Calculated properties

The H–vacancy complex (H_i–Va_As) in zinc-blende GaAs [#216] (charge +1, spin 1/2, about Cs symmetry, nucleus: As with 4 Ga at 2.44 to 2.48 Å, 2.48 Å from the atom with the most spin, mean of 2 alike) was studied in hybrid DFT (HSE06) (remark: this charge is never the stable one), where its CQ(⁷⁵As) equals 21.4 MHz, its asymmetry parameter η equals 0.60, its net spin within the atom's Voronoi cell equals 0.040 electrons, its s-orbital spin population in the atom's PAW sphere equals 0.003 electrons, its atomic p spin population ρp (PAW sphere) equals 0.015 electrons and its d-orbital spin population in the atom's PAW sphere equals 0.002 electrons.